[r²SCAN] SnGa₅Ru₆ [No. 65]: ρ = 10.60 g/cc, mean NN distance = 2.597 Å, a-axis length = 4.294 Å, unit-cell edge length b = 12.88 Å, lattice parameter c = 6.082 Å, d_avg (Ga site to first-shell neighbours) = 2.718 Å